DFT results

CHGNet 0.3.0 (machine-learned potential) predicts that CoCuO$_3$ (R-3, #148) has an elastic stiffness constant C$_{44}$ of 20.42 GPa, a Hill-averaged Poisson ratio of 0.405, a longitudinal sound velocity v$_l$ (polycrystalline) of 5.138 km/s, a shear sound speed (polycrystalline) of 2.051 km/s and a Debye temperature from elastic wave velocities of 327.5 K. PBEsol gives the (11-20) face of Cu$_2$PdSn$_2$ (P-6m2, #187) (d$_{slab}$ = 6.6 Å) an electron work function of 4.64 eV. PBEsol predicts that the (010) face of F$_5$Rb$_2$Ti (Immm, #71) (d$_{slab}$ = 12.6 Å) has a mean density of states in a window of roughly ±0.2 eV centred on E$_F$ of 0.422 states/eV per atom, a spin polarization near the Fermi level of 93.14 % and a maximum spin magnetic moment on a single atom of 0.788 μB. PBEsol gives the (11-20) face of AsLi$_6$Sb (P-6m2, #187) (d$_{slab}$ = 11.2 Å) a VBM depth below vacuum of 4.21 eV. PBEsol predicts that the (110) face of orthorhombic PW (d$_{slab}$ = 7.0 Å) has a mean density of states in a window of roughly ±0.2 eV centred on E$_F$ of 0.501 states/eV per atom. PBEsol predicts that Al$_3$Au$_2$Hf$_2$IrZr (Amm2, #38) has a mean density of states in a window of roughly ±0.4 eV centred on E$_F$ of 0.555 states/eV per atom. r2SCAN+rVV10 gives germanium incorporated on the indium sublattice (site 4 of 4) in In$_6$NP$_5$ (Pmm2, #25) (sublattice concentration 1/12) (remark: doubtful) a substitution energy of 0.95 eV. r2SCAN predicts that Se substituting for O (3-fold site) in ZnMoO4 (P2/c) (1 in 32) has a unit cell dimension a of 4.762 angstrom, a b lattice parameter of 5.838 angstrom, a lattice constant c of 4.903 angstrom, a mean dopant-site bond length (CN = 3) of 2.433 angstrom and a lattice volume change on a per-atom basis of 4.116 %. HSEsol gives the (010) surface of Tl3SeF (P21/m) (8.5 Å film) a VBM depth below vacuum of 4.72 eV. HSE06 predicts that Cd substituting for Zr (12-fold site) in Zr5Te4 (I4/m) (1 in 15) has a mean density of states in a window of roughly ±0.4 eV centred on E$_F$ of 0.440 states/eV per atom. TM predicts that AgCo$_2$Cu$_4$In$_3$ (Amm2, #38) has a mean density of states in a window of roughly ±0.4 eV centred on E$_F$ of 0.466 states/eV per atom, a spin polarization near the Fermi level of -34.06 % and a maximum spin magnetic moment on a single atom of 1.650 μB. r2SCAN gives Ca$_3$Ge$_2$O$_8$Pb (C2, #5) (remark: doubtful: the cell and its end members may not have kept one structure) an enthalpy of mixing ΔH$_{mix}$ from the Fddd end members Ca$_2$GeO$_4$ and Pb$_2$GeO$_4$ of 8.687 meV per atom. r2SCAN+D4 gives Cs3Rb2AuBi2 (R-3m) an enthalpy of formation of -0.53 eV/atom. PBEsol predicts that the (11-20) face of AlGa$_3$P$_2$Sb$_2$ (R3m, #160) (d$_{slab}$ = 6.1 Å) has a surface energy γ of 0.63 J/m2. r2SCAN gives Ag$_2$Ca$_2$CuNi$_7$ (Pm, #6) a shear sound speed (polycrystalline) of 2.739 km/s and a Debye temperature from elastic wave velocities of 378.9 K. rev-vdW-DF2 gives a neutral Se-on-Pt antisite in a sheet of HfSnPtSe6 (36-atom cell) an electron affinity (EA) of 5.20 eV. MACE-MPA-0 (machine-learned potential) gives Ti6Co5Cu (Immm) an enthalpy of formation of -0.33 eV/atom. PBEsol gives the (11-20) surface of MgPb4S2Se3 (R3m) (6.2 Å film) (remark: doubtful: the cells may differ in a second way, such as a distortion that only some of them made, so their differences needn't come from the stated change) a surface energy γ of 0.56 J/m2. r2SCAN predicts that Al$_6$CuRu$_2$ (C2/m, #12) has a closest atom–atom distance of 2.552 angstrom. HSE06 predicts that AgSrZn (P-62m, #189) has a mean density of states in a window of roughly ±0.4 eV centred on E$_F$ of 0.536 states/eV per atom. SevenNet-l3i5 (machine-learned potential) predicts that the (110) surface of PdNi4 (I4/m) (4.0 Å film) has a surface energy γ of 2.35 J/m2. BLYP predicts that N$_2$TaTi$_2$V (P4mm, #99) has a mean density of states in a window of roughly ±0.4 eV centred on E$_F$ of 0.532 states/eV per atom. r2SCAN predicts that the (100) face of As$_2$La$_3$S (Immm, #71) (d$_{slab}$ = 8.5 Å) has an avg. NN distance r$_{NN}$ of 2.906 angstrom, a z$_{max}$ − z$_{min}$ of the slab's atomic positions of 6.521 angstrom and a closest atom–atom distance of 2.866 angstrom. optB88-vdW gives the (110) face of AuGeP$_2$ (I-42d, #122) (d$_{slab}$ = 3.9 Å) an electron work function of 5.34 eV. r2SCAN predicts that zinc incorporated on the gold sublattice (site 3 of 3) in Au$_4$Ca$_2$Ga$_3$Sn (C222, #21) (sublattice concentration 1/12) has a mean density of states in a window of roughly ±0.4 eV centred on E$_F$ of 0.377 states/eV per atom. HISS gives AgS$_2$Y (P2/m, #10) a calculated max. energy gap near E$_F$ of 3.281 eV and a calculated HOMO-LUMO energy gap ΔE$_{HL}$ of 3.281 eV. HSE06 gives the (110) face of Pd$_3$Sc$_2$Zr (P4/mmm, #123) (d$_{slab}$ = 6.8 Å) (remark: doubtful: it includes the strain energy of another functional's geometry) a surface energy γ of 1.22 J/m2. LDA gives a 2D sheet of CdCl2-type NiO$_2$ (4 layers thick) an electron effective mass m* of 0.83 mₑ. HSE06 predicts that HNSr$_2$ (R-3m, #166) has a unit cell dimension a of 3.800 angstrom, a lattice constant c of 18.98 angstrom, a crystal density of 3.994 g cm⁻³, an avg. NN distance r$_{NN}$ of 2.644 angstrom and a closest atom–atom distance of 2.577 angstrom. When undoped O3W (P21/c) is measured, the band gap is 2.75 eV (crystalline). DD-r2SCANH gives arsenic incorporated on the tungsten sublattice (site 2 of 2) in gamma-O$_3$W (sublattice concentration 1/8) a calculated max. energy gap near E$_F$ of 2.478 eV and a calculated HOMO-LUMO energy gap ΔE$_{HL}$ of 0.000 eV. PBEsol predicts that the (110) surface of SrCa2Ga (P4/mmm) (7.9 Å film) has an electron work function of 2.86 eV. HSE03 predicts that a neutral gold antisite on the copper site in Au$_4$Cu (C2/m, #12) (30-atom host supercell) has a mean density of states in a window of roughly ±0.4 eV centred on E$_F$ of 0.240 states/eV per atom.